Computed values

compound; space group; case; functional; remark; result
SrLa2Ag2Al7; C2/m, monoclinic; Pb at the Ag position, 1 out of 6; DFT-PBEsol; -; substitution energy 0.89 eV
BTO (BaTiO3); C2221, orthorhombic; Fe at the Ti position (site 1 of 2), 1 out of 6; DFT-PBEsol; -; "a-axis lattice constant 5.657 angstrom; b lattice parameter 9.785 angstrom; c 13.77 angstrom; average distance from the dopant site to its 6 nearest neighbors 1.911 angstrom; change in cell volume per atom -2.447 %"
Ca2ZnCdAsP; Pm, monoclinic; -; r2SCAN0; -; calculated energy band gap 2.00 eV
Pt5GaP; P4/mmm, tetragonal; Cd at the Ga position, 1 out of 4; DFT-r2SCAN; -; electronic DOS in a window of about ±0.4 eV centered on the Fermi energy 0.230 states/eV per atom
PdPt3Ni6; Pm, monoclinic; -; DFT-r2SCAN; -; "ρ 13.63 g/cc; nearest-neighbor distance averaged over all atoms 2.506 angstrom; a-axis lattice constant 6.343 angstrom; b lattice parameter 2.674 angstrom; c 7.727 angstrom; lattice parameter β (conventional cell) 104.0 °"
Ti3Mo3Al2; R32; Pb substituting for Mo, 1 in 12; DFT-r2SCAN; -; "a-axis lattice constant 7.142 angstrom; c 8.670 angstrom; average distance from the dopant site to its 14 nearest neighbors 3.012 angstrom; change in cell volume per atom 1.710 %"
ScIn2GaAl3N7; Cm; -; DFT-PBEsol; -; electron effective mass m* 0.24 mₑ
Al6C3N2; R-3m, rhombohedral; Si at the C position (4-fold site), 1 out of 12; PET-OMat-S (machine-learned potential); -; substitution energy 3.62 eV
Mg2ZnNiO4; Cmmm; -; rigid-ion Morse (force field); not the ground state; compression modulus 179 GPa
K2Ag2TiSe4; C222, orthorhombic; neutral Ti-site vacancy, 36-atom cell, μ_i = μ_i(pure element); r2SCAN+rVV10; doubtful: it includes the strain energy of another functional's geometry; defect formation enthalpy ΔH_f 7.12 eV
SrNi3Si2; P63/mmc, hexagonal; neutral Si-site vacancy, 36-atom host supercell; DFT-r2SCAN; -; electronic DOS in a window of about ±0.4 eV centered on the Fermi energy 0.511 states/eV per atom
Ra2Si; Fm-3m, cubic; (110) surface plane, 11.4 Å thick film; HSE12s; doubtful: the gap is so narrow that the bands may be crossed or inverted; calculated energy band gap 0.08 eV
Ca2Pd6Sb3; P31m, trigonal; Bi at the Sb position, 1 out of 9; r2SCAN+SOC; -; electronic DOS in a window of about ±0.4 eV centered on the Fermi energy 0.360 states/eV per atom
CuFeSb; P4/nmm, tetragonal; (100) surface plane, 9.6 Å thick film; DFT-PBEsol; -; calculated energy band gap 0.00 eV
CaRhSb2; P4/nmm, tetragonal; -; PET-OMat-S (machine-learned potential); -; "C11 98.69 GPa; C12 37.22 GPa; C13 33.73 GPa; C33 70.23 GPa; C44 -49.40 GPa"
Sc5SiS5; C2/m, monoclinic; (100) surface plane, 16.5 Å thick film; DFT-PBEsol; -; surface energy σ 1.61 J m-2